Simulation summary

At the GGA-PBEsol level, the (100) surface of Cd2ZnSeTe2 in I-4m2 (6.6 Å film) shows an ionisation energy of 5.2 eV. According to B3PW91, AlIn3O4 in Amm2 has a cell volume per atom of 17 Å3/atom. When bulk TaPt (phase not stated) is measured, the band gap is 0 eV (a metal, no gap). At the GGA-PBEsol level, the (110) facet of TaPt in P4/nmm (11.8 Å thin film) shows a calculated energy band gap of 0.0 eV. At the HSE level, the (10-10) facet of Y2Co3Ge in P63/mmc (9.0 Å thin film) (remark: doubtful: it includes the strain energy of another functional's geometry) shows a specific surface energy of -0.5 J m⁻².